{"formula": "conversion of adsorbed Ir(cod) and adsorbed O into adsorbed Ir and adsorbed cyclo[CH(O)CH2CH2CHCHCH2CH2CH] on iridium(100)", "case": "cod: 1,5-cyclooctadiene", "xc": "RPBE//rev-vdW-DF2", "remark": "only an estimate, as no saddle converged", "activation barrier from the separately adsorbed reactants [eV]": 2.82}
{"formula": "reaction Al(CH3CH(CH2)CH3)3Cl* + Ni(tmeda)Cl* → Ni(CH3CH(CH2)CH3)(tmeda)Cl* + Al(CH3CH(CH2)CH3)2Cl* on Al-terminated NiAl(100)", "case": "tmeda: tetramethylethylenediamine", "xc": "RPBE//rev-vdW-DF2", "remark": "close to its periodic image, so may depend on the cell's size; only an estimate, as no saddle converged", "activation barrier from the separately adsorbed reactants [eV]": 3.48}